Computed values

With HSE06 on r²SCAN geometries, we obtain for an O atom (bonded to 1 Ga and 2 Zn at 1.84 to 1.94 Å) in gallium zinc oxide (amorphous, 1 Ga per 5 Zn) (pristine, quenched model 3) (remark: such values missed their lab check; a learned potential made the glass; the sign means little, as η is near 1) a nuclear quadrupole coupling constant C_Q of ¹⁷O of -4.49 MHz.

Calculations on an O atom (bonded to 1 In and 3 Zn; 2.40 Å from the defect) at an O vacancy (charge 0; the missing O was bonded to 2 In and 2 Zn; nearest metals Zn at 1.5 Å, Zn at 1.6 Å, In at 2.3 Å, In at 2.6 Å and Zn at 2.9 Å) in indium zinc oxide (amorphous, 1 In per 2 Zn) with r2SCAN (remark: such values missed their lab check; a learned potential made the glass) yield a nuclear quadrupole coupling constant C_Q of ¹⁷O of 1.79 MHz and a quadrupolar asymmetry of 0.21.

Calculations on an O atom (neighbours Zn at 1.97 Å (which has 4 O), Zn at 1.97 Å (4 O), Zn at 2.03 Å (5 O), In at 2.26 Å (6 O); 3.99 Å from the defect) at an O vacancy holding one H (charge -1; as H on metal; the missing O was bonded to 4 In; nearest metals In at 1.5 Å, In at 2.1 Å, In at 2.2 Å, In at 2.5 Å and Zn at 3.7 Å) in amorphous In-Ga-Zn oxide (In:Ga:Zn = 5:1:6) with LAK on r²SCAN geometries (remark: such values missed their lab check; a learned potential made the glass; it may ionize in a larger cell; metals trap two of the electrons, and in HSE06 such forms are almost never as stable as charge +1; the sign means little, as η is near 1) yield a nuclear quadrupole coupling constant C_Q of ¹⁷O of 1.76 MHz and a quadrupolar asymmetry of 0.99.

With r2SCAN, we obtain for an O atom (bonded to 3 In and 1 Zn at 1.98 to 2.36 Å) in amorphous multicomponent oxide with In, Ga and Zn cations in a mole ratio of 2:1:3 (pristine, quenched model 4) (remark: such values missed their lab check; a learned potential made the glass) a nuclear quadrupole coupling constant C_Q of ¹⁷O of -1.84 MHz and a quadrupolar asymmetry of 0.75.

Calculations on an O atom (bonded to 2 Ga and 1 Zn; 3.09 Å from the defect) at an O vacancy (charge +2; the missing O was bonded to 3 In; nearest metals In at 2.2 Å, In at 2.4 Å, In at 2.7 Å, Ga at 2.8 Å and Zn at 3.3 Å) in amorphous In-Ga-Zn oxide (In:Ga:Zn = 2:3:1) with HSE06 on r²SCAN geometries (remark: such values missed their lab check; a learned potential made the glass) yield a nuclear quadrupole coupling constant C_Q of ¹⁷O of 6.24 MHz.

Calculations on an O atom (bonded to 2 In and 1 Ga; 2.63 Å from the defect) at interstitial H (charge +1; as a hydroxyl; nearest metals Zn at 2.5 Å, Ga at 2.5 Å, Zn at 2.5 Å, In at 2.7 Å and In at 2.7 Å) in amorphous multicomponent oxide with In, Ga and Zn cations in a mole ratio of 2:1:2 with r2SCAN (remark: such values missed their lab check; a learned potential made the glass; includes a lasting rearrangement of the glass) yield a nuclear quadrupole coupling constant C_Q of ¹⁷O of 3.92 MHz and a quadrupolar asymmetry of 0.27.

With r2SCAN, we obtain for an O atom (bonded to 2 Ga and 1 Zn; 3.21 Å from the defect) at an O vacancy (charge +2; the missing O was bonded to 2 Ga and 1 Zn; nearest metals Ga at 1.8 Å, Zn at 2.5 Å, Ga at 2.6 Å, Ga at 2.7 Å and Ga at 3.4 Å) in gallium zinc oxide (amorphous, 1 Ga per 1 Zn) (remark: such values missed their lab check; a learned potential made the glass; includes a lasting rearrangement of the glass) a nuclear quadrupole coupling constant C_Q of ¹⁷O of 4.65 MHz and a quadrupolar asymmetry of 0.39.

With LAK on r²SCAN geometries, we obtain for an O atom (bonded to 1 In and 2 Ga; 2.18 Å from the defect) at an O vacancy (charge 0; the missing O was bonded to 4 Ga; nearest metals Ga at 1.9 Å, Ga at 1.9 Å, Ga at 2.4 Å, Ga at 2.8 Å and Ga at 3.1 Å) in indium gallium oxide (amorphous, 1 In per 5 Ga) (remark: such values missed their lab check; a learned potential made the glass; includes a lasting rearrangement of the glass; the sign means little, as η is near 1) a nuclear quadrupole coupling constant C_Q of ¹⁷O of 3.43 MHz.

Calculations on an O atom (bonded to 2 In, 1 Ga and 1 Zn; 3.67 Å from the defect) at interstitial H (charge +1; as a hydroxyl; nearest metals Ga at 2.3 Å, Ga at 2.4 Å, Ga at 2.7 Å, Ga at 3.0 Å and Ga at 3.0 Å) in amorphous multicomponent oxide with In, Ga and Zn cations in a mole ratio of 1:4:1 with HSE06 on r²SCAN geometries (remark: such values missed their lab check; a learned potential made the glass) yield a nuclear quadrupole coupling constant C_Q of ¹⁷O of -2.54 MHz.

Calculations on an O atom (bonded to 2 In and 1 Zn; 2.27 Å from the defect) at interstitial H (charge +1; as a hydroxyl; nearest metals In at 2.6 Å, In at 2.6 Å, In at 2.6 Å, In at 2.7 Å and Zn at 2.8 Å) in indium zinc oxide (amorphous, 2 In per 1 Zn) with LAK on r²SCAN geometries (remark: such values missed their lab check; a learned potential made the glass; includes a lasting rearrangement of the glass) yield a nuclear quadrupole coupling constant C_Q of ¹⁷O of -3.83 MHz.

With HSE06 on r²SCAN geometries, we obtain for an O atom (bonded to 1 In and 2 Ga; 2.56 Å from the defect) at an O vacancy (charge 0; the missing O was bonded to 1 In and 2 Ga; nearest metals Ga at 1.6 Å, In at 1.7 Å, Ga at 1.9 Å, Ga at 3.0 Å and Ga at 3.4 Å) in indium gallium oxide (amorphous, 1 In per 2 Ga) (remark: such values missed their lab check; a learned potential made the glass) a nuclear quadrupole coupling constant C_Q of ¹⁷O of 4.82 MHz.

With LAK on r²SCAN geometries, we obtain for an O atom (bonded to 3 In and 1 Ga; 3.83 Å from the defect) at an O vacancy with one H 2.9 Å away (charge -1; as H on metal; the missing O was bonded to 2 In, 1 Ga and 1 Zn; the metals nearest to the vacant site are Ga at 1.6 Å, In at 1.9 Å, Zn at 2.3 Å, In at 2.3 Å and Zn at 3.0 Å) in amorphous In-Ga-Zn oxide (In:Ga:Zn = 2:1:1) (remark: such values missed their lab check; a learned potential made the glass; it may ionize in a larger cell; metals trap two of the electrons, and in HSE06 such forms are almost never as stable as charge +1) a nuclear quadrupole coupling constant C_Q of ¹⁷O of 2.73 MHz.

With HSE06 on r²SCAN geometries, we obtain for an O atom (bonded to 3 In and 1 Zn; 2.52 Å from the defect) at interstitial H (charge -1; as H on metal; nearest metals In at 1.8 Å, In at 1.9 Å, In at 2.1 Å, Zn at 3.1 Å and In at 3.4 Å) in amorphous In-Zn oxide (In:Zn = 5:1) (remark: such values missed their lab check; a learned potential made the glass; the structure isn't a minimum in HSE06; usually not the lowest form at this charge) a nuclear quadrupole coupling constant C_Q of ¹⁷O of 1.77 MHz.

Calculations on an O atom (bonded to 2 Ga and 2 Zn; 3.52 Å from the defect) at an O vacancy (charge +2; the missing O was bonded to 1 Ga and 2 Zn; nearest metals Zn at 2.3 Å, Zn at 2.6 Å, Ga at 2.9 Å, Zn at 3.1 Å and Zn at 3.1 Å) in gallium zinc oxide (amorphous, 1 Ga per 2 Zn) with LAK on r²SCAN geometries (remark: such values missed their lab check; a learned potential made the glass) yield a nuclear quadrupole coupling constant C_Q of ¹⁷O of 1.57 MHz.

With r2SCAN, we obtain for an O atom (bonded to 1 In, 1 Ga and 2 Zn; 3.15 Å from the defect) at an O vacancy (charge 0; the missing O was bonded to 2 In, 1 Ga and 1 Zn; nearest metals Zn at 1.5 Å, Ga at 1.7 Å, In at 2.2 Å, In at 2.7 Å and In at 3.2 Å) in amorphous multicomponent oxide with In, Ga and Zn cations in a mole ratio of 3:2:1 (remark: such values missed their lab check; a learned potential made the glass; the sign means little, as η is near 1) a nuclear quadrupole coupling constant C_Q of ¹⁷O of -1.41 MHz and a quadrupolar asymmetry of 0.92.

Calculations on an O atom (bonded to 1 In and 2 Ga; 2.70 Å from the defect) at an O vacancy holding one H (charge +1; as H on metal; the missing O was bonded to 4 In; nearest metals In at 2.2 Å, In at 2.2 Å, In at 2.4 Å, In at 2.6 Å and In at 3.6 Å) in indium gallium oxide (amorphous, 2 In per 1 Ga) with r2SCAN (remark: such values missed their lab check; a learned potential made the glass) yield a nuclear quadrupole coupling constant C_Q of ¹⁷O of 5.51 MHz and a quadrupolar asymmetry of 0.55.

Calculations on an O atom (bonded to 3 Ga; 2.57 Å from the defect) at an O vacancy holding one H (charge +1; as H on metal; the missing O was bonded to 3 Ga; nearest metals Ga at 1.8 Å, Ga at 2.2 Å, Ga at 2.3 Å, Ga at 3.1 Å and Ga at 3.6 Å) in Ga$_2$O$_3$ in the amorphous state with LAK on r²SCAN geometries (remark: such values missed their lab check; a learned potential made the glass) yield a nuclear quadrupole coupling constant C_Q of ¹⁷O of 5.22 MHz.

Calculations on an O atom (bonded to 2 In and 1 Ga; to 3 In and 1 Ga without the defect; 2.70 Å from the defect) at an O vacancy (charge +2; the missing O was bonded to 2 In and 1 Ga; nearest metals Ga at 2.1 Å, In at 2.5 Å, In at 2.7 Å, In at 3.1 Å and In at 3.2 Å) in amorphous In-Ga oxide (In:Ga = 3:1) with LAK on r²SCAN geometries (remark: such values missed their lab check; a learned potential made the glass; the sign means little, as η is near 1) yield a nuclear quadrupole coupling constant C_Q of ¹⁷O of 4.71 MHz.

With LAK on r²SCAN geometries, we obtain for an O atom (bonded to 2 Ga and 1 Zn; 3.98 Å from the defect) at an O vacancy (charge +2; the missing O was bonded to 2 Ga and 1 Zn; nearest metals Zn at 2.2 Å, Ga at 2.4 Å, Ga at 2.9 Å, Zn at 3.3 Å and Ga at 3.3 Å) in amorphous Ga-Zn oxide (Ga:Zn = 5:1) (remark: such values missed their lab check; a learned potential made the glass; includes a lasting rearrangement of the glass) a nuclear quadrupole coupling constant C_Q of ¹⁷O of 4.29 MHz.

Calculations on an O atom (bonded to 2 Ga and 1 Zn; 2.67 Å from the defect) at an O vacancy holding one H (charge +1; as H on metal; the missing O was bonded to 2 Ga and 1 Zn; nearest metals Ga at 2.1 Å, Zn at 2.4 Å, Ga at 2.5 Å, Ga at 2.6 Å and Zn at 3.2 Å) in gallium zinc oxide (amorphous, 2 Ga per 1 Zn) with LAK on r²SCAN geometries (remark: such values missed their lab check; a learned potential made the glass) yield a nuclear quadrupole coupling constant C_Q of ¹⁷O of 4.78 MHz.

Calculations on an O atom (bonded to 2 In, 1 Ga and 1 Zn; to 1 In, 1 Ga and 2 Zn without the defect; 1.74 Å from the defect) at an O vacancy holding one H (charge +1; as H on metal; the missing O was bonded to 2 In and 2 Zn; nearest metals In at 1.9 Å, Zn at 2.0 Å, Zn at 2.4 Å, In at 2.6 Å and Ga at 3.5 Å) in amorphous multicomponent oxide with In, Ga and Zn cations in a mole ratio of 5:1:3 with r2SCAN (remark: such values missed their lab check; a learned potential made the glass; the sign means little, as η is near 1) yield a nuclear quadrupole coupling constant C_Q of ¹⁷O of 2.46 MHz and a quadrupolar asymmetry of 0.92.

With r2SCAN, we obtain for an O atom (bonded to 3 In and 1 Ga; 3.27 Å from the defect) at an O vacancy with one H 2.3 Å away (charge -1; as H on metal; the missing O was bonded to 2 In and 1 Ga; the metals nearest to the vacant site are Ga at 1.4 Å, In at 1.8 Å, In at 2.2 Å, Ga at 3.3 Å and Zn at 3.5 Å) in a-InGaZnO$_4$ (cooling rate 3 K/ps) (remark: such values missed their lab check; a learned potential made the glass; metals trap two of the electrons, and in HSE06 such forms are almost never as stable as charge +1) a nuclear quadrupole coupling constant C_Q of ¹⁷O of 3.77 MHz and a quadrupolar asymmetry of 0.39.

With r2SCAN, we obtain for an O atom (bonded to 3 In; to 4 In without the defect; 1.90 Å from the defect) at interstitial H (charge -1; as a hydroxyl; nearest metals In at 2.4 Å, In at 2.7 Å, In at 2.7 Å, In at 3.0 Å and Ga at 3.2 Å) in amorphous multicomponent oxide with In, Ga and Zn cations in a mole ratio of 3:1:1 (remark: such values missed their lab check; a learned potential made the glass; the structure isn't a minimum in HSE06; it may ionize in a larger cell; metals trap two of the electrons, and in HSE06 such forms are almost never as stable as charge +1) a nuclear quadrupole coupling constant C_Q of ¹⁷O of -1.37 MHz and a quadrupolar asymmetry of 0.15.

Calculations on an O atom (bonded to 1 Ga and 2 Zn; 2.83 Å from the defect) at interstitial H (charge +1; as a hydroxyl; nearest metals Zn at 2.4 Å, In at 2.5 Å, Zn at 2.7 Å, In at 2.8 Å and Ga at 2.8 Å) in amorphous multicomponent oxide with In, Ga and Zn cations in a mole ratio of 3:1:2 with LAK on r²SCAN geometries (remark: such values missed their lab check; a learned potential made the glass) yield a nuclear quadrupole coupling constant C_Q of ¹⁷O of 4.23 MHz.

With r2SCAN, we obtain for an O atom (bonded to 4 In; 3.46 Å from the defect) at an O vacancy holding one H (charge +1; as H on metal; the missing O was bonded to 3 In; nearest metals In at 2.1 Å, In at 2.2 Å, In at 2.3 Å, In at 3.1 Å and In at 3.2 Å) in In$_2$O$_3$ in the amorphous state (remark: such values missed their lab check; a learned potential made the glass) a nuclear quadrupole coupling constant C_Q of ¹⁷O of -2.71 MHz and a quadrupolar asymmetry of 0.62.

With HSE06 on r²SCAN geometries, we obtain for an O atom (bonded to 4 In; 3.55 Å from the defect) at an O vacancy holding two H (charge 0; as two H on metals; the missing O was bonded to 2 In and 1 Ga; nearest metals In at 1.8 Å, In at 2.1 Å, Ga at 2.9 Å, In at 3.2 Å and In at 3.5 Å) in amorphous In-Ga-Zn oxide (In:Ga:Zn = 10:1:1) (remark: such values missed their lab check; a learned potential made the glass; the sign means little, as η is near 1) a nuclear quadrupole coupling constant C_Q of ¹⁷O of 1.40 MHz.

With r2SCAN, we obtain for an O atom (bonded to 2 In and 2 Ga; to 1 In and 2 Ga without the defect; 3.07 Å from the defect) at an O vacancy (charge 0; the missing O was bonded to 2 In and 1 Ga; nearest metals Ga at 1.6 Å, In at 2.0 Å, In at 2.3 Å, In at 3.6 Å and In at 3.7 Å) in amorphous In-Ga oxide (In:Ga = 1:1) (remark: such values missed their lab check; a learned potential made the glass) a nuclear quadrupole coupling constant C_Q of ¹⁷O of 3.82 MHz and a quadrupolar asymmetry of 0.57.

With r2SCAN, we obtain for an O atom (bonded to 1 In and 3 Zn; 2.77 Å from the defect) at interstitial H (charge -1; as a hydroxyl; nearest metals Zn at 2.3 Å, Zn at 2.4 Å, Zn at 2.4 Å, In at 2.7 Å and Zn at 2.8 Å) in indium zinc oxide (amorphous, 1 In per 3 Zn) (remark: such values missed their lab check; a learned potential made the glass; it may ionize in a larger cell; metals trap two of the electrons, and in HSE06 such forms are almost never as stable as charge +1; includes a lasting rearrangement of the glass) a nuclear quadrupole coupling constant C_Q of ¹⁷O of 3.00 MHz and a quadrupolar asymmetry of 0.75.

Calculations on an O atom (bonded to 2 In and 1 Ga at 1.85 to 2.16 Å) in amorphous multicomponent oxide with In, Ga and Zn cations in a mole ratio of 4:1:1 (pristine, quenched model 6) with HSE06 on r²SCAN geometries (remark: such values missed their lab check; a learned potential made the glass) yield a nuclear quadrupole coupling constant C_Q of ¹⁷O of 5.20 MHz.

Calculations on an O atom (bonded to 2 In and 1 Ga; 3.00 Å from the defect) at an O vacancy (charge 0; the missing O was bonded to 2 In and 2 Zn; nearest metals Zn at 1.6 Å, In at 1.9 Å, In at 2.4 Å, Zn at 2.6 Å and Ga at 3.3 Å) in amorphous In-Ga-Zn oxide (In:Ga:Zn = 1:1:2) with HSE06 on r²SCAN geometries (remark: such values missed their lab check; a learned potential made the glass) yield a nuclear quadrupole coupling constant C_Q of ¹⁷O of 4.53 MHz.

Calculations on an O atom (bonded to 2 In and 2 Zn; 3.31 Å from the defect) at an O vacancy holding one H (charge +1; as H on metal; the missing O was bonded to 1 In and 2 Ga; nearest metals Ga at 1.6 Å, Ga at 2.8 Å, In at 2.8 Å, In at 2.9 Å and Zn at 3.2 Å) in amorphous multicomponent oxide with In, Ga and Zn cations in a mole ratio of 1:2:1 with LAK on r²SCAN geometries (remark: such values missed their lab check; a learned potential made the glass) yield a nuclear quadrupole coupling constant C_Q of ¹⁷O of -1.90 MHz.